Pb₇Si₂C₃ (P3m1, #156) by r2SCAN → volume 23.6 Å3/atom